Computed values

We ran r2SCAN on SnSi4O9 [C2] and found that its directionally averaged hole effective mass (harmonic mean) is 2.974 m_0, its modulus of rigidity (Hill average) is 72.09 GPa, its Young's modulus (Voigt–Reuss–Hill average) is 182.5 GPa, its isotropic Poisson ratio (VRH) is 0.266 and its polycrystalline longitudinal sound velocity is 7.529 km/s.
We ran PBEsol on RbKLiP [P21/m] (remark: doubtful) and found that its directionally averaged hole effective mass (harmonic mean) is 3.246 m_0.
We ran r2SCAN on LiHfPtGa [F-43m] and found that its directionally averaged hole effective mass (harmonic mean) is 0.565 m_0 and its 50th-percentile optical transition energy is 3.611 eV.
When In2Ga3P4As [R3m] is calculated with PBEsol (remark: doubtful: the gap is so narrow that the bands may be inverted), the directionally averaged hole effective mass (harmonic mean) is 0.140 m_0.
When Mo2SSe2Te [P3m1] (+1% (0001) biaxial strain) is calculated with rev-vdW-DF2, the directionally averaged hole effective mass (harmonic mean) is 0.941 m_0, the strain energy Es is 2.485 meV per atom and the ⟨σ∥⟩ (tension positive) is 1.991 GPa.
When SrSiF6 [R-3] is calculated with PBEsol (remark: doubtful), the directionally averaged hole effective mass (harmonic mean) is 6.102 m_0.
We ran GAM on Xe [Fm-3m] and found that its directionally averaged hole effective mass (harmonic mean) is 1.912 m_0.
When C5H6IN3O2 [P212121] (P = 0.5 GPa) is calculated with LDA (remark: doubtful), the directionally averaged hole effective mass (harmonic mean) is 7.779 m_0.